DFT results

Task: estimate the r2SCAN+U result for Mn2FeCr3O8 [R-3m].
Answer: density 4.92 g/cm³ and energy above competing phases 3 meV/atom

Q: What does DFT (r2SCAN) give for CaHBO3 [P21]?
A: The density is 2.58 g/cm³, the energy above competing phases is 8 meV/atom and the cohesive energy is 5.76 eV/atom.

Q: What does DFT (r2SCAN) give for orthorhombic MnFe2As [Cmcm, #63]?
A: The density is 7.09 g/cm³, the cohesive energy is 3.99 eV/atom and the states at Fermi level is 0.602 per eV per atom.

Q: What does r2SCAN+U give for orthorhombic LiMnFeO4 [Imma, #74]?
A: The density is 4.26 g/cm³.

Q: What does DFT (r2SCAN) give for orthorhombic YMoC2 [Pnma, #62]?
A: The density is 6.66 g/cm³, the energy above competing phases is 29 meV/atom, the cohesive energy is 6.61 eV/atom and the states at Fermi level is 0.33 per eV per atom.

Q: What does r2SCAN+U give for orthorhombic LiVSiO5 [Cmme, #67]?
A: The density is 3.11 g/cm³ and the energy above competing phases is 63 meV/atom.

Task: estimate the r2SCAN+D4 result for rhombohedral tungsten ditelluride [R3m, #160].
Answer: density 9.30 g/cm³ and energy above competing phases 35 meV/atom
In the lab, WTe2 (Pmn21) shows a density of 9.4 g/cm³.

Q: What does DFT (r2SCAN) give for rhombohedral KCu4AsTe [R3m, #160]?
A: The density is 6.08 g/cm³, the energy above competing phases is 78 meV/atom, the cohesive energy is 3.31 eV/atom and the states at Fermi level is 0.179 per eV per atom.

Task: estimate the r2SCAN+U result for orthorhombic Ba2MnTcO6 [Pnnm, #58].
Answer: density 6.05 g/cm³

Task: estimate the r2SCAN+rVV10 result for Ca3Pd4B4C3 [I4/mmm].
Answer: density 5.48 g/cm³, energy above competing phases 223 meV/atom, cohesive energy 5.52 eV/atom and states at Fermi level 0.27 per eV per atom

Task: estimate the DFT (r2SCAN) result for tetragonal Li2RaZrS4 [I-42m, #121].
Answer: density 3.79 g/cm³ and cohesive energy 4.58 eV/atom

Q: What does DFT (PBE) give for Ag2BaTe2 [Pnma]?
A: The density is 6.57 g/cm³, the energy above competing phases is -35 meV/atom and the cohesive energy is 3.15 eV/atom.

Q: What does PBE+U give for tetragonal KCoO2 [I-42d, #122]?
A: The density is 3.32 g/cm³.
When KCoO2 (tetragonal, P4/nmm) is measured, the density is 3.65 g/cm³ (powder, directly measured, not X-ray density).

Q: What does DFT (r2SCAN) give for Ca3WO6 [P21/c]?
A: The density is 5.17 g/cm³, the energy above competing phases is 8 meV/atom and the cohesive energy is 6.19 eV/atom.

Task: estimate the DFT (r2SCAN) result for rhombohedral Rb2Pd3Te4 [R-3m, #166].
Answer: density 5.40 g/cm³, energy above competing phases 10 meV/atom and cohesive energy 3.27 eV/atom

Q: What does DFT (r2SCAN) give for orthorhombic KPt2ScO6 [Cmcm, #63]?
A: The density is 5.92 g/cm³ and the cohesive energy is 4.98 eV/atom.

Task: estimate the DFT (r2SCAN) result for SeS [C2].
Answer: density 3.26 g/cm³, energy above competing phases 27 meV/atom and cohesive energy 2.71 eV/atom
Measurements on SeS (phase not stated) find a density of 3.056 g/cm³ (273 K).

Q: What does r2SCAN+U give for Co8O3(PO4)4Cl [P1]?
A: The density is 4.07 g/cm³ and the energy above competing phases is 41 meV/atom.

Task: estimate the DFT (r2SCAN) result for CoB2 [Pnma].
Answer: density 5.48 g/cm³, energy above competing phases 261 meV/atom, cohesive energy 5.63 eV/atom and states at Fermi level 0.39 per eV per atom

Q: What does r2SCAN+U give for monoclinic KCrV3O5 [Pm, #6]?
A: The density is 4.89 g/cm³ and the energy above competing phases is 83 meV/atom.

Task: estimate the DFT (r2SCAN) result for delafossite CuCoO2 [R-3m, #166].
Answer: density 6.56 g/cm³, energy above competing phases -61 meV/atom and cohesive energy 4.69 eV/atom

Q: What does DFT (r2SCAN) give for trigonal Ba2SnB2S6 [P-3, #147]?
A: The density is 3.63 g/cm³, the energy above competing phases is 116 meV/atom and the cohesive energy is 4.58 eV/atom.

Task: estimate the DFT (r2SCAN) result for rhombohedral Sr6CuS3 [R3m, #160] (treated as non-magnetic).
Answer: density 3.34 g/cm³, cohesive energy 3.82 eV/atom and states at Fermi level 0.405 per eV per atom

Q: What does DFT (r2SCAN) give for rhombohedral CrMoF6 [R-3, #148]?
A: The density is 4.24 g/cm³, the energy above competing phases is -6 meV/atom and the cohesive energy is 4.66 eV/atom.

Q: What does rev-vdW-DF2 give for tetragonal Tl2Cu3O4 [I4/mmm, #139]?
A: The density is 7.13 g/cm³, the energy above competing phases is 57 meV/atom and the states at Fermi level is 0.39 per eV per atom.

Q: What does DFT (r2SCAN) give for Y2MnPd3Si4 [P-4m2]?
A: The density is 6.50 g/cm³, the energy above competing phases is -6 meV/atom, the cohesive energy is 5.14 eV/atom and the states at Fermi level is 0.40 per eV per atom.

Task: estimate the DFT (r2SCAN) result for cubic PtHg4 [Im-3m, #229].
Answer: density 13.36 g/cm³, energy above competing phases -85 meV/atom, cohesive energy 1.66 eV/atom and states at Fermi level 0.21 per eV per atom

Task: estimate the DFT (r2SCAN) result for cubic EuIn [Pm-3m, #221].
Answer: density 7.25 g/cm³, energy above competing phases 15 meV/atom, cohesive energy 2.88 eV/atom and states at Fermi level 0.90 per eV per atom

Q: What does r2SCAN+U give for trigonal Cs3Co2TaO8 [P-3m1, #164]?
A: The density is 5.51 g/cm³ and the energy above competing phases is 102 meV/atom.

Q: What does DFT (PBE) give for monoclinic Ti9O [C2/m, #12]?
A: The density is 4.64 g/cm³, the energy above competing phases is 23 meV/atom, the cohesive energy is 5.62 eV/atom and the states at Fermi level is 0.88 per eV per atom.

Q: What does DFT (r2SCAN) give for tetragonal LaMnFeS4 [P4/nbm, #125]?
A: The density is 3.98 g/cm³, the energy above competing phases is 10 meV/atom and the cohesive energy is 4.79 eV/atom.

Task: estimate the DFT (PBE) result for cubic Ti3Rh [Fm-3m, #225].
Answer: density 6.50 g/cm³, energy above competing phases 102 meV/atom, cohesive energy 5.76 eV/atom and states at Fermi level 0.99 per eV per atom